Calculated properties

Task: estimate the RPBE result for C49 TiSi2.
Answer: O adsorption energy minus CO adsorption energy (RPBE) 0.04 eV

Q: What does RPBE give for Hf6IrGa2 (space group P-62m)?
A: The O adsorption energy minus CO adsorption energy (RPBE) is -0.44 eV.

Q: What does RPBE give for ordered Mg0.25Zn2.75Ni2Ge (space group Imm2) (remark: +0.72 eV on another face)?
A: The O adsorption energy minus CO adsorption energy (RPBE) is 1.49 eV.